First-principles data

The band of the O-H stretch of OH bonded to Ga (one mode per cell) at the reacting site before the step O-H* + O-SiMe2(NMe2)* → (O)2SiMe2* + HNMe2 (earlier: SiMe2(NMe2)2 binds at O-H and loses NMe2 as HNMe2) on a-InGaZnO4 surface at a coverage of 6.9 OH/nm² (1.2 nm² surface cell) was studied in DFT-PBEsol (remark: one small patch, and a learned potential made the glass), where its average length of the bonds undergoing the stretching vibration equals 0.974 angstrom.